According to OFR2, a neutral Mg-on-Ga antisite (Mg_{Ga}) in GaPt2Mg (space group No. 194) (32-site supercell) has a density of states within about 0.4 eV of the Fermi level of 0.389 states/eV per atom. According to DFT (r2SCAN), Zr substituting for Ca in CaMg8Pd4 (space group C2/m) (1 in 4) has a density of states within about 0.4 eV of the Fermi level of 0.444 states/eV per atom. At the r²SCAN+D3(BJ) level, InGaSe2 (space group Pmma) shows a volume of 27.3 Å³/atom. At the r²SCAN+SOC level, the (110) face of CaSr4Ba (space group No. 123) (10.0 Å slab) (remark: doubtful: the cells may differ in a second way, such as a distortion that only some of them made, so their differences needn't come from the stated change) shows a work function of 2.53 eV. At the DFT (r2SCAN) level, Sb substituting for Y in scheelite-type YVO4 (space group I41/a) (1 in 4) shows a substitution energy of 7.69 eV. At the OFR2 level, Y5Ir2Pb (space group Fmmm) shows a density of states within about 0.4 eV of the Fermi level of 0.938 states/eV per atom. At the DFT (r2SCAN) level, BaI2O6 (space group No. 15) shows a volume of 18.7 Å³/atom. At the DFT (LDA) level, a Cu dopant on a Zn site (Cu_{Zn}) in wolframite-type MoZnO4 (1 in every 4 substituted) shows a net spin moment of the cell of 1 μB and a largest spin moment on one atom of 0.609 μB.